DFT results

- alpha-quartz GeO₂ [P3₂21]: GGA-PBEsol (remark: doubtful) hole mass (harmonic mean over directions) 5.213 m_e
- Sc2TaNbO8 [P2]: r²SCAN (remark: doubtful) hole mass (harmonic mean over directions) 2.626 m_e
- Mg2CdZn3O6 [Pmmm]: GGA-PBEsol (remark: doubtful) hole mass (harmonic mean over directions) 0.851 m_e
- BaSr₃S₄ [Pm3̄m]: GGA-PBE hole mass (harmonic mean over directions) 0.554 m_e, shear modulus (Hill average) 29.81 GPa, Young's modulus (Hill average) 73.78 GPa, highest zone-centre vibration of the computed cell 220.8 cm⁻¹, energy of mixing from SrS and BaS in the Fm-3m structure 27.19 meV/atom, Poisson's ratio (Hill average) 0.237
- CdTeMoO₆ [P4̄2₁m], two-dimensional (2D) nanosheet, 1 ML: optB88-vdW (remark: doubtful) hole mass (harmonic mean over directions) 2.493 m_e
- In₄Ga₂AsP₅ [Cm]: GGA-PBEsol (remark: doubtful: it relaxed to a cell whose proportions differ from the given one's by over 8%) hole mass (harmonic mean over directions) 0.126 m_e, energy of mixing from In2GaP3 and In2GaAs3 in the Imm2 structure -0.315 meV/atom
- Be2ZnCd3Te6 [P1]: GGA-PBE hole mass (harmonic mean over directions) 0.241 m_e
- In₃GaAl₂As₆ [Pm]: r2SCAN+D3(BJ) hole mass (harmonic mean over directions) 0.136 m_e
- Hf2SnS6 [C2/m]: rev-vdW-DF2 hole mass (harmonic mean over directions) 0.654 m_e
- Sr₂H₂BrCl [P4mm]: PBEsol+D3 hole mass (harmonic mean over directions) 0.776 m_e, energy of mixing from SrHBr and SrHCl in the P4/nmm structure 6.111 meV/atom
- Os₃RuP₈ [C2/m]: GGA-PBEsol hole mass (harmonic mean over directions) 0.409 m_e, shear modulus (Hill average) 160.0 GPa, Young's modulus (Hill average) 387.2 GPa, highest zone-centre vibration of the computed cell 531.3 cm⁻¹, energy of mixing from RuP2 and OsP2 in the Pnnm structure -0.963 meV/atom, Poisson's ratio (Hill average) 0.210
- MgZnCd₂O₄ [Amm2]: GGA-PBEsol hole mass (harmonic mean over directions) 0.255 m_e, shear modulus (Hill average) 26.54 GPa, Young's modulus (Hill average) 74.03 GPa, highest zone-centre vibration of the computed cell 517.7 cm⁻¹, energy of mixing from MgZn3O4 and MgCd3O4 in the Amm2 structure 3.402 meV/atom, Poisson's ratio (Hill average) 0.395
- Zn₂Cd₂TeSe₂S [P2]: GGA-PBEsol hole mass (harmonic mean over directions) 0.173 m_e, energy of mixing from Zn4TeSe2S and Cd4TeSe2S in the P-42m structure 11.89 meV/atom
- Be₁₀ZnCdO₁₂ [P1]: GGA-PBE (remark: doubtful) hole mass (harmonic mean over directions) 1.765 m_e
- WMoS₂Se₂ [Cm], two-dimensional (2D) nanosheet, 1 ML: PBE+D3(BJ) hole mass (harmonic mean over directions) 0.541 m_e
- In₂SiGeO₇ [Cm]: GGA-PBEsol (remark: doubtful) hole mass (harmonic mean over directions) 1.676 m_e
- InGaAl₆B₄As₁₂ [P1]: GGA-PBEsol hole mass (harmonic mean over directions) 0.162 m_e
- MgCd2Zn3O6 [R3]: GGA-PBEsol hole mass (harmonic mean over directions) 0.407 m_e, shear modulus (Hill average) 30.37 GPa, Young's modulus (Hill average) 83.97 GPa, highest zone-centre vibration of the computed cell 561.0 cm⁻¹, energy of mixing from MgZnO2 and CdZnO2 in the P3m1 structure -3.089 meV/atom, Poisson's ratio (Hill average) 0.383
- LuIn₃Al₄O₁₂ [R3]: r²SCAN (remark: doubtful) hole mass (harmonic mean over directions) 2.399 m_e
- Cu₂Ag₂SO [Cmm2]: PBE+U hole mass (harmonic mean over directions) 0.436 m_e
- 3R-WS2 [R3m], sheet, 2 layers: r2SCAN+D3(BJ) hole mass (harmonic mean over directions) 0.945 m_e
- MgCdZn₂SeS₃ [Cm]: LDA hole mass (harmonic mean over directions) 0.353 m_e, energy of mixing from MgCdZn2Se4 and MgCdZn2S4 in the Cm structure 7.888 meV/atom
- Sn₃SSe₅ [Cm], two-dimensional (2D) nanosheet, 2-layer slab: LDA hole mass (harmonic mean over directions) 0.338 m_e
- ZrTiCl₈ [P2]: LDA (remark: doubtful) hole mass (harmonic mean over directions) 1.372 m_e